First-principles data

crystal & system & method & remark & result \\
\hline
adsorbate-free Co(0001) & C atom (in C4H4S; bonded to H, C and S, and to Co of the surface) of reacted thiophene (rearranged), coverage 1.19 × 10¹⁴ cm⁻² & PBEsol ΔSCF on r2SCAN+rVV10 geometries & not checked against measurements; other products may be lower & core-level C 1s binding-energy shift (relative to C bonded to H, C and S in gaseous thiophene, after adding the adsorbate-free surface's work function) -1.42 eV \\
the reaction Br2* → 2 Br* on Al-terminated Al3Ti(110) & - & RPBE//rev-vdW-DF2 & no saddle, as the path falls straight to the products; a reactant or product has no intact minimum & energy of the proposed path's top relative to the gas-phase reactant -1.36 eV \\
dissociation of adsorbed C$_2$H$_2$ into 2 adsorbed CH on Rh(111) at a C precoverage of 4.0 nm⁻² & surface cell area 1.01 nm² & harmonic transition-state theory on r2SCAN+rVV10//rev-vdW-DF2 & the same calculation in rev-vdW-DF2 missed its lab check on clean surfaces' barriers; the barrier may be far too high, as the top wasn't joined to the reactant; any barrier to entering the layer is left out; no saddle, as the path falls straight to the products; the slab's lower magnetic state isn't used & log10 of the reaction probability per collision from the gas (300 °C, if the layer doesn't block it) 0.0 \\
O vacancy near the HfO$_2$/SiO$_2$/Si$_{0.75}$Ge$_{0.25}$(001) interface (Si$_{0.75}$Ge$_{0.25}$ strained to Si) & 2.6 Å into the amorphous SiO2 from interface 1, the upper (001) face of Si0.75Ge0.25 against SiO2, total charge 0, reaction: among the atoms of Si-Si + H2, a step that breaks H-H and forms Hf-O, Si-H and Si-H & HISS + transition-state theory with a kT/h prefactor & one path at one site in one model; a more direct path may be much lower; not checked against measurements & log10 of the zero-point-corrected reverse rate per second (at 125 °C) -39.5; log10 of the zero-point-corrected reverse rate per second (at 400 °C) -17.9 \\